DFT results

amorphous InGaZnO4, 16 O atoms (those within 4 Å of the defect) at an O vacancy holding two H (charge 0; as two H on metals; the missing O was bonded to 1 Ga and 3 Zn; nearest metals Zn at 1.7 Å, Zn at 1.9 Å, Zn at 2.5 Å, Ga at 3.1 Å and In at 3.4 Å) / r²SCAN (remark: not checked against measurements; a learned potential made the glass) / average initial-state O 1s BE shift vs. the same atoms in the defect-free cell: -0.12 eV